alpha-quartz silica in P3221, No. 154, interstitial K, charge 0, spin 1/2, about C1 symmetry, nucleus: K with 7 O at 2.40 to 2.76 Å, part of the defect, 2.93 Å from the atom with the most spin
functional: HSE06
remark: this charge is never the stable one
³⁹K quadrupole coupling χ = eQV_zz/h: -5.16 MHz
electric field gradient asymmetry parameter: 0.17
spin density integrated over the atom's Voronoi cell: 0.002 electrons

reaction Ni(tmeda)Cl* + AlH(CH3)2Cl* → Ni(tmeda)(CH3)Cl* + AlH(CH3)Cl* on Al-terminated NiAl(100), tmeda: tetramethylethylenediamine
functional: RPBE//rev-vdW-DF2
remark: a bond is so stretched that an adsorbate may be little more than its pieces; only an estimate, as no saddle converged
activation energy relative to the separately adsorbed reactants: 1.23 eV

N-vacancy–2H complex near the interface of a SiO2 overlayer on the polar GaN faces, 1.3 Å from the SiO2/Ga-face GaN(0001) interface (interface 1), on the GaN side
functional: r²SCAN
remark: one site in one model; the passivant doesn't stay bonded at the defect; the defect moves or rebonds away from this site; includes a wider rearrangement of the stack; its depth differs with its charge; the same calculation in HSE06 missed its lab check
E(+5/+1) − EV, with EV of GaN: 0.76 eV

gaseous LaCl3(thf), name: trichloro(tetrahydrofuran)lanthanum
functional: G0W0@ωB97X-D3(BJ)//ωB97X-D3(BJ)
remark: not checked against measurements
electron binding energy of occupied level 19, numbered downward from the highest with degenerate levels taken together: 25.3 eV
electron binding energy of occupied level 20, numbered downward from the highest with degenerate levels taken together: 26.0 eV
electron binding energy of occupied level 21, numbered downward from the highest with degenerate levels taken together: 26.7 eV
electron binding energy of occupied level 22, numbered downward from the highest with degenerate levels taken together: 26.7 eV
electron binding energy of occupied level 23, numbered downward from the highest with degenerate levels taken together: 33.6 eV

bare β-Ga2O3(010), reaction NH3 → NH2* + H* (dissociative adsorption), 1.37 nm² slab cell
functional: transition-state theory on RPBE//r2SCAN+rVV10
remark: r2SCAN+rVV10 missed its lab check on barriers
log10 k (s⁻¹) for barrier crossing from the adsorbed state, 100 °C: 2.9
log10 k (s⁻¹) for barrier crossing from the adsorbed state, 200 °C: 4.9
log10 k (s⁻¹) for barrier crossing from the adsorbed state, 300 °C: 6.3
log10 k (s⁻¹) for barrier crossing from the adsorbed state, 400 °C: 7.2

a-In-Ga-O (cation ratio In:Ga = 2:1), In atom (neighbours O at 2.11, 2.14, 2.22, 2.25, 2.28 and 2.29 Å; nearest metal Ga at 3.14 Å; 2.23 Å from the defect) at an O vacancy (charge +2; the missing O was bonded to 2 In and 1 Ga; nearest metals In at 2.2 Å, In at 2.2 Å, Ga at 2.9 Å, In at 3.1 Å and Ga at 3.2 Å)
functional: HSE06 on r2SCAN geometries
remark: such values missed their lab check, which had only other elements; a learned potential made the glass
quadrupole coupling constant C_Q of ¹¹⁵In: 199 MHz
quadrupolar asymmetry parameter ηQ: 0.73

unmodified aluminum (111), ordered monolayer of the thiol C2H6S (R-SH → RS* + ½ H2, R = ethyl), coverage 3.63 molecules nm⁻², 1 per surface cell
functional: rev-vdW-DF2
remark: not checked against measurements
work function of the bare surface: 4.25 eV

Ir(111) (clean), band of the in-plane vibration of H bonded to three Ir (mixed with the wag of SiH2 bonded to three Ir; the higher in wavenumber of 2 such; one mode per cell) at the reacting site before the step SiH3* → SiH2* + H* (earlier: SiH4 dissociates at its bond to H), lateral cell size 1.0 nm²
functional: r2SCAN+rVV10
remark: not checked against measurements; one H had left the Si atom beforehand, which the equation doesn't show
integrated IR absorption intensity per cell, polarised along the surface normal: 0.2 km/mol

Ru-site Zr at the [1-10] symmetric tilt Σ3 (111) grain boundary in CsCl-type RuAl, one segregated atom for every 0.62 nm² of boundary
functional: PBEsol
remark: not checked against measurements
lowest segregation energy, referenced to a substitutional site in bulk RuAl (negative values favour segregation): -0.33 eV

wurtzite AlN in P63mc, Ni on Al's site, charge -1, spin 1, about Cs symmetry, nucleus: Al with 4 N at 1.83 to 1.91 Å, 3.13 Å from the atom with the most spin, mean of 2 alike
functional: HSE06
remark: the isotropic part lacks core polarization
principal ²⁷Al hyperfine coupling of smallest magnitude: 0.13 MHz
intermediate-magnitude principal value of the ²⁷Al hyperfine tensor: -1.92 MHz
largest-magnitude principal component of A(²⁷Al): -2.11 MHz

single O atom inserted into amorphous Ru50Ti50, in one cell, at the most stable site, with nearby atoms Ti 1.99, Ti 2.04, Ti 2.06, Ti 2.07, Ru 2.15 Å away, without zero-point energy
functional: RPBE on rescaled r2SCAN geometries
remark: not checked against measurements; a learned potential made the glass
absorption energy per atom at the most stable site relative to triplet-state O2 gas: -3.71 eV

a free-standing (-111) film of 6 cation layers cut from monoclinic (P21/c) Hf0.5Zr0.5O2, Hf and Zr in alternate planes, bare, doped with 2 Dy for Hf and 1 O vacancy per 44 Å² cell, dopants in the outermost cation layer
functional: r2SCAN on r2SCAN+rVV10 geometries
remark: not checked against measurements
dopant solution energy per Dy atom, bixbyite Dy2O3 consumed and monoclinic HfO2 released: -0.325 eV per Dy
doping-induced shift of the dopant-side vacuum level relative to the far-side vacuum level: -1.08 eV

fluorinated monoclinic ZrO2(-111), with 18.0 F per nm², etch step HCl(g) → Cl (on 1 Zr) + H (on 1 O), with the surface's Zr-F, Zr-F and Zr-F formed, and F-Zr, Zr-F and Zr-F parted (HCl splitting its H-Cl bond, starting over Zr and O), periodic slab with a lateral area of 1.33 nm²
functional: r2SCAN+rVV10
remark: not checked against measurements; a higher saddle may lie on the way; the saddle covers only a later part of the step; the saddle covers only part of the step; the surface is metastable, as it has a lower form
reverse barrier: 0.07 eV

InP (indium phosphide), O on the P site complexed with interstitial H, charge +1, spin 1/2, about C3v symmetry, nucleus: In with 4 P at 2.55 to 2.56 Å, 6.19 Å from the atom with the most spin, mean of 3 alike
functional: r2SCAN on HSE06 geometries
remark: this charge is never the stable one; the isotropic part lacks core polarization; in a test radical the isotropic part was over 25% off the all-electron value
A_iso(¹¹⁵In): 93.0 MHz
anisotropic ¹¹⁵In hyperfine interaction constant b (A∥ = a + 2b): 6.71 MHz

a-Ga-Zn-O (cation ratio Ga:Zn = 1:5), Zn atom (bonded to 4 O; 3.92 Å from the defect) at interstitial H (charge +1; as a hydroxyl; nearest metals Zn at 2.3 Å, Zn at 2.3 Å, Zn at 2.5 Å, Zn at 2.6 Å and Zn at 2.6 Å)
functional: LAK on r2SCAN geometries
remark: such values missed their lab check; a learned potential made the glass
QCC C_Q for Zn-67: 26.7 MHz

an O vacancy with added 2 F near the interface of orthorhombic Hf0.5Zr0.5O2(100) on amorphous Al2O3, 0.0 Å into the amorphous Al2O3 from interface 1
functional: HSE06
remark: one site in one model; a lower structure may be missing; includes a wider rearrangement of the stack; not checked against measurements
total energy gain from adding 2 free F atoms, charge state +2 throughout: 5.87 eV
binding energy (positive if bound) relative to 2 free F atoms (Fermi level at the VBM of orthorhombic Hf0.5Zr0.5O2): 5.87 eV

bond-breaking step CH3CH2OH* → CH2CH2OH* + H* on chlorine-precovered ruthenium (0001), 5.9 Cl nm⁻², simulation cell of 1.02 nm² in the surface plane
functional: rev-vdW-DF2
remark: this method missed its lab check on clean surfaces' barriers; the barrier may be too high, as the path starts above the reactants' lowest state; any barrier to entering the layer is left out
transition-state energy relative to the gas-phase reactant: -0.17 eV

a Si vacancy near the interface of HfSiO4 on Si(001), 8.6 Å into the Si from interface 1, the upper (001) face of Si against HfSiO4, at a site bonded to 4 Si
functional: HSE06
remark: one site in one model; shallow levels aren't counted; the defect moves or rebonds away from this site
stable charge state at the Si VBM: 1 e
stable charge q with the Fermi energy at the bottom of the Si conduction band: -2 e

4H-SiC (P63mc) with In on 0.781% of the Si sites (3.8×10²⁰ cm⁻³), periodic array of neutral dopants, site beside 4 C (hexagonal), at the undoped r2SCAN lattice, site symmetry 3m
functional: r²SCAN
remark: not checked against measurements; another form is close in energy, and other methods may prefer it
average relative change in lattice parameter for an unconstrained cell: 0.131 %
relative change in lattice parameter c on relaxing the cell: 0.165 %
strain normal to the c axis if the cell were allowed to relax: 0.115 %
solute lattice expansion coefficient (linear strain per solute number density): 3.48 Å³
calculated energy gap change attributable purely to doping-induced lattice strain: -0.002 eV

the reaction CH3C(C)NCCHN* → CH3C(C)NC* + HCN* on Al/Co-terminated CoAl(110) precovered with 2.2 I per nm², 0.91 nm² cell
functional: r2SCAN+rVV10//rev-vdW-DF2
remark: not checked against measurements; the energy of spin polarization is rev-vdW-DF2's; the slab's lower magnetic state isn't used
ΔE of reaction with adsorbates at infinite separation: -0.77 eV

amorphous Ga-Zn oxide (Ga:Zn = 2:1), Ga atom (bonded to 4 O; 3.16 Å from the defect) at interstitial H (charge -1; as a hydroxyl; nearest metals Ga at 2.4 Å, Ga at 2.6 Å, Ga at 2.8 Å, Ga at 2.9 Å and Ga at 3.1 Å)
functional: r²SCAN
remark: not checked against measurements; a learned potential made the glass; metals trap two of the electrons; without the cell's charged background, about 0.2 eV higher per unit of positive charge; with the core hole its sign may differ
initial-state Ga 1s core-level binding energy shift relative to the Ga average in the defect-free film: -0.22 eV
initial-state gallium 1s core-electron binding energy minus that of the same atom without the defect: -0.15 eV

gas-phase ion-pair formation e⁻ + Hf(MeCp)Me → HfMe⁺ + MeCp⁻ + e⁻
functional: CCSD(T)//ωB97X-D3(BJ)
remark: not checked against measurements
thermodynamic threshold energy at 0 K: 9.11 eV

bare (0001) surface of α-Al2O3, ligand transfer O* + MoF6 → O-MoF5* + F*, which hands F to a top Al atom (originally bonded to 3 O), lateral cell area of 1.37 nm²
functional: r2SCAN+rVV10
remark: other bonds change too
ΔE_ZPE for the barrier measured from the adsorbed state: -0.02 eV
ZPE correction to the transition-state energy (vs. separated reactants): 0.01 eV

LaF3 (0001), ligand transfer F* + B(OCH3)3 → OCH3* + BF(OCH3)2, which hands OCH3 to a top La atom (originally bonded to 9 F), lateral cell area of 1.33 nm²
functional: RPBE//r2SCAN+rVV10
remark: r2SCAN+rVV10 missed its lab check on barriers; a higher saddle may lie on the way; a lower path may exist; the saddle covers only a later part of the step; the saddle covers only part of the step
reverse barrier height referenced to the adsorbed products: 0.89 eV

amorphous Hf0.5Zr0.5O2 on amorphous SiO2, Zr atom (bonded to 5 O at 1.88 to 2.31 Å; 4.2 Å from the defect's centre; 2.0 Å into the amorphous Hf0.5Zr0.5O2 from the interface) at an O vacancy (charge +2; 5.6 Å into the amorphous Hf0.5Zr0.5O2 from the interface) in a stack
functional: PBEsol ΔSCF on HSE06 geometries
remark: atoms' shifts narrowly missed their lab check; one small model of the interface; includes a wider rearrangement of the stack
Zr 3d core-level shift (CLS) referenced to the same atom in the defect-free cell: 0.15 eV
Zr 3d core-level shift in the initial-state approximation, with respect to the same atom in the absence of the defect: 0.10 eV
final-state (screening) contribution to the Zr 3d binding energy shift relative to the same atom in the defect-free structure: 0.05 eV

gaseous GaEt3, name: triethylgallium (TEGa)
functional: binary-encounter-Bethe (BEB) theory on G0W0 levels//ωB97X-D3(BJ)
remark: not checked against measurements
energy of the electron-impact ionisation cross-section maximum: 72 eV

isolated zinc adatom supported on monolayer hexagonal BN
functional: r2SCAN+rVV10
d_min(adatom–N) at the lowest-energy adsorption site: 3.39 angstrom
height above the topmost atom of the clean surface at the most stable adsorption site: 3.22 angstrom
Bader charge at the lowest-energy site: 0.02 e
size of the adatom's Hirshfeld spin moment at its lowest-energy binding site: 0.00 μB

tetragonal rutile tin dioxide, N on the O site, q = -1, C2v
functional: HSE06 at r2SCAN's lattice
mean separation of the defect's nitrogen atom from 3 neighbouring tin atoms: 2.006 angstrom

bare hexagonal La2O3(0001), O atom (bonded to H and C, and to La of the surface; donating an H bond to O) of intact adsorbed iPrOH, coverage 0.83 per nm²
functional: HSE06 ΔSCF on r2SCAN+rVV10 geometries
remark: not checked against measurements; a little less sure, as it converged slowly
core-electron binding-energy shift of O 1s relative to O bonded to H and C in isopropanol vapour: -1.78 eV

gas-phase dissociative ionization e⁻ + ZrCl3(hmds) → ZrCl2(hmds) + Cl⁺ + 2 e⁻, hmds: bis(trimethylsilyl)amido
functional: ωB97M-V//ωB97X-D3(BJ)
remark: not checked against measurements
thermodynamic threshold energy at 0 K: 17.95 eV

Nb_Mo in the outermost atomic layer of Mo(100)
functional: BEEF-vdW on rescaled rev-vdW-DF2 geometries
remark: the same calculation in rev-vdW-DF2 missed its lab check on pure metals; a whole plane shifted sideways, so it may depend on the slab's size
E_sub (Nb replacing Mo, solid Nb and Mo as references): -0.46 eV
segregation energy ΔE_seg referenced to a like site 4.6 Å beneath the surface (negative values favour this site): -0.25 eV

oxygen-vacancy–sulfur complex near the interface of an amorphous SiO2 film on amorphous InGaZnO4, 5.6 Å from interface 1 on the amorphous SiO2 side
functional: TASK
remark: one site in one model; the same calculation in HSE06 missed its lab check
(+1/0) charge transition level above the a-InGaZnO4 VBM: 1.42 eV